GaAlIn₂Sc₄N₈ in Fmm2 was studied in rev-vdW-DF2 (remark: doubtful: it includes the strain energy of another functional's geometry), where its energy relative to the composition-weighted average of Sc₂InAlN₄ and Sc₂InGaN₄ in their Pmm2 forms equals -2.014 meV/atom.